Computed values

AgTiZr (space group I4mm, #107) by rev-vdW-DF2 (remark: without LO-TO splitting) => highest optical phonon frequency at Γ 245 1/cm
Al2InP3 (space group P6322), -3.6% biaxial strain in the (10-10) plane, other dimensions held by PET-OMAD-S (machine-learned potential) (remark: without LO-TO splitting) => highest optical phonon frequency at Γ 401 1/cm
VRuCuAu (space group Pmmm) by PBEsol (remark: without LO-TO splitting) => highest optical phonon frequency at Γ 241 1/cm
CsKRb2Mg4Bi4 (space group I4mm) by r²SCAN (remark: without LO-TO splitting) => highest optical phonon frequency at Γ 246 1/cm
ordered GeS0.2Se0.4Te0.4 (space group R3m, #160), -1% biaxial strain in the (0001) plane by PET-OMat-S (machine-learned potential) (remark: without LO-TO splitting) => highest optical phonon frequency at Γ 243 1/cm
Hg3As2I2 (space group C2/m), at 1 GPa by MACE-MPA-0+D3(BJ) (machine-learned potential) (remark: without LO-TO splitting) => highest optical phonon frequency at Γ 207 1/cm
B19 WIr (space group Pmma), -2.25% biaxial strain in the (010) plane, other dimensions held by vdW-DF2 (remark: without LO-TO splitting) => highest optical phonon frequency at Γ 189 1/cm
B1 TiC, -0.75% uniaxial strain along [001] by HSE03 (remark: without LO-TO splitting) => highest optical phonon frequency at Γ 552 1/cm
In3Cu2 (space group P-3m1, #164) by r²SCAN (remark: without LO-TO splitting) => highest optical phonon frequency at Γ 168 1/cm
Ga2CuPd3 (space group P4/mmm, #123) by HSE12s (remark: without LO-TO splitting) => highest optical phonon frequency at Γ 200 1/cm
Mo2P3 (space group P-6m2), +0.75% biaxial strain in the (0001) plane by PET-MAD-S 1.6 (machine-learned potential) (remark: without LO-TO splitting) => highest optical phonon frequency at Γ 547 1/cm
Ti2AgPtGa2 (space group P-6m2) by SevenNet-l3i5 (machine-learned potential) (remark: without LO-TO splitting) => highest optical phonon frequency at Γ 221 1/cm
ordered Cd0.75Hg0.25Te (space group R3m, #160), +0.75% uniaxial strain along [1-100] by PBEsol (remark: without LO-TO splitting) => highest optical phonon frequency at Γ 154 1/cm
ordered In0.5Ga0.5P0.5As0.5 (space group Pmm2, #25) by r²SCAN (remark: without LO-TO splitting) => highest optical phonon frequency at Γ 324 1/cm
Ga2MgSe3Te (space group P1, #1), +1.5% uniaxial strain along [010], other dimensions held by r²SCAN (remark: without LO-TO splitting) => highest optical phonon frequency at Γ 271 1/cm
AlGa6AsSb6 (space group Imm2, #44), +1% uniaxial strain along [100], other dimensions held by HSE06 (remark: without LO-TO splitting) => highest optical phonon frequency at Γ 326 1/cm